{"compound": "gaseous ReCl2", "system": "name: rhenium dichloride", "method": "binary-encounter-Bethe (BEB) theory on Hartree-Fock orbitals with an ωB97M-V threshold", "remark": "not checked against measurements; Hartree-Fock's electronic state may differ from DFT's", "electron-impact total ionization cross section (TICS) at 10 eV [Å²]": 0.0660, "electron-impact total ionization cross section (TICS) at 12 eV [Å²]": 0.350, "electron-impact total ionization cross section (TICS) at 15 eV [Å²]": 1.78, "electron-impact total ionization cross section (TICS) at 20 eV [Å²]": 4.68, "electron-impact total ionization cross section (TICS) at 30 eV [Å²]": 8.22, "electron-impact total ionization cross section (TICS) at 50 eV [Å²]": 10.9}
{"compound": "amorphous indium gallium zinc oxide with an atomic ratio of In:Ga:Zn = 4:2:3", "system": "Zn atom (bonded to 4 O at 1.90 to 2.05 Å), quenched sample no. 1, free of defects", "method": "HSE06 on r2SCAN geometries", "remark": "such values missed their lab check; a learned potential made the glass", "⁶⁷Zn C_Q [MHz]": 23.3}
{"compound": "5-layer stack of WS2 in AbA BcB AbA BcB CbC stacking", "system": "atomic planes listed from the bottom, A/B/C for anions and a/b/c for cations", "method": "rev-vdW-DF2", "remark": "not checked against measurements", "unit-cell parameter frozen at the single-layer value [Å]": 3.170, "interlayer binding energy Eb per interface [meV/Å²]": 22.63, "dipole potential step (upper vacuum relative to lower vacuum) [mV]": -61.1, "out-of-plane dipole moment per unit area P_2D (positive upward) [pC/m]": -0.541}
{"compound": "gaseous HfCl3(OSiH3)", "method": "PBE0-D3(BJ)", "d(Hf-Cl), centre to ligand [Å]": 2.319, "d(Hf-O), centre to ligand [Å]": 1.886, "intrinsic atomic orbital charge on the central Hf [e]": 1.35, "net atomic charge of the central hafnium atom by Bader partitioning [e]": 2.50}